{"compound": "BiBa₂I (0001)", "space_group": "R3̄m", "method": "DFT-r2SCAN", "remark": "may be polar", "surface energy [J/m2]": 0.5}
{"compound": "Al₅Ti₁₈Sb₆N₉ (001)", "space_group": "Cm", "method": "DFT-r2SCAN", "surface energy [J/m2]": 0.1}
{"compound": "Li4SrSb2", "space_group": "R-3m", "system": "(0001) surface", "method": "r²SCAN+rVV10", "surface energy [J/m2]": 0.5}
{"compound": "Al₂Re₃B (100)", "space_group": "P4₁32", "method": "DFT-r2SCAN", "remark": "perhaps lowered by a distortion", "surface energy [J/m2]": 2.0}
{"compound": "TaAl2Si", "space_group": "I4/mmm", "system": "(111) surface", "method": "DFT-r2SCAN", "surface energy [J/m2]": 1.2}
{"compound": "Ge2TeSe", "space_group": "Pmc21", "system": "(001) surface", "method": "r²SCAN+rVV10", "surface energy [J/m2]": 0.2}
{"compound": "Sc₃LiS₄ (011̄5)", "space_group": "R3̄m", "method": "DFT-r2SCAN", "surface energy [J/m2]": 0.7}
{"compound": "L10 PtNi (201)", "method": "DFT-r2SCAN", "surface energy [J/m2]": 2.0}
{"compound": "Cu₂NaSbS₄ (103)", "space_group": "I4̄", "method": "r²SCAN+rVV10", "remark": "may be polar", "surface energy [J/m2]": 0.5}
{"compound": "Pd₂GeSi (001)", "space_group": "P2₁/m", "method": "DFT-r2SCAN", "surface energy [J/m2]": 1.1}
{"compound": "Al₂Ru₃FeTa₂ (112)", "space_group": "P4̄m2", "system": "no spin", "method": "DFT-r2SCAN", "surface energy [J/m2]": 3.0}
{"compound": "Be11CrSe12", "space_group": "Fdd2", "system": "(113) surface", "method": "DFT-r2SCAN", "remark": "perhaps lowered by a distortion", "surface energy [J/m2]": 0.1}
{"compound": "2H-NiBaO₃ (303̄1)", "system": "no spin", "method": "r²SCAN+U", "remark": "may be polar", "surface energy [J/m2]": 1.1}
{"compound": "GaPtSi (0001)", "space_group": "R3̄m", "method": "DFT-r2SCAN", "surface energy [J/m2]": 1.1}
{"compound": "Ta₂Zn₄O₉ (101̄0)", "space_group": "P3̄c1", "method": "DFT-r2SCAN", "surface energy [J/m2]": 0.9}
{"compound": "Zn2In3Sn2N7", "space_group": "P3", "system": "(11-20) surface", "method": "r²SCAN+rVV10", "surface energy [J/m2]": 1.6}
{"compound": "LaI₂Br (001)", "space_group": "Cmcm", "method": "r²SCAN+rVV10", "surface energy [J/m2]": 0.2}
{"compound": "Sn₃Ga₁₆Zn₅SbAs₂₃ (100)", "space_group": "P1", "method": "DFT-r2SCAN", "surface energy [J/m2]": 0.7}
{"compound": "Ni₅Ge₃ (021)", "space_group": "C2/c", "system": "no spin", "method": "DFT-r2SCAN", "surface energy [J/m2]": 1.6}
{"compound": "Zr₃C₂ (0001)", "space_group": "P3̄m1", "method": "r²SCAN+rVV10", "surface energy [J/m2]": 1.8}
{"compound": "Sb₃SeS₃ (101)", "space_group": "P1̄", "method": "r²SCAN+D4", "remark": "perhaps lowered by a distortion", "surface energy [J/m2]": 0.2}
{"compound": "GaAlO3", "space_group": "P2/c", "system": "(001) surface", "method": "DFT-r2SCAN", "surface energy [J/m2]": 1.7}
{"compound": "ZnCdO₂ (010)", "space_group": "Pmc2₁", "method": "DFT-r2SCAN", "surface energy [J/m2]": 1.0}
{"compound": "antiperovskite ZnFe₃C (111)", "method": "DFT-r2SCAN", "surface energy [J/m2]": 2.1}
{"compound": "Be₂SiC₂ (0001)", "space_group": "P6₃cm", "method": "DFT-r2SCAN", "remark": "may be polar", "surface energy [J/m2]": 1.5}
{"compound": "CdHgK₄Te₂ (011̄5)", "space_group": "R3̄m", "method": "r²SCAN+rVV10", "remark": "perhaps lowered by a distortion", "surface energy [J/m2]": 0.3}
{"compound": "Al₇As₅Se₃ (100)", "space_group": "Pmc2₁", "method": "r²SCAN+rVV10", "surface energy [J/m2]": 0.7}
{"compound": "Si₉O₂N₆ (103̄)", "space_group": "P2₁", "method": "DFT-r2SCAN", "surface energy [J/m2]": 1.8}
{"compound": "Hf₄CuLi₇O₁₂ (120)", "space_group": "P2", "method": "DFT-r2SCAN", "surface energy [J/m2]": 1.1}
{"compound": "Ta₁₀C₉ (113̄)", "space_group": "C2/m", "method": "DFT-r2SCAN", "surface energy [J/m2]": 3.0}
{"compound": "Pb₂InCu (010)", "space_group": "Cmcm", "method": "DFT-r2SCAN", "surface energy [J/m2]": 0.3}
{"compound": "Zn₄Sr₄Ge₁₉ (110)", "space_group": "I4̄3m", "method": "DFT-r2SCAN", "remark": "may be polar", "surface energy [J/m2]": 0.8}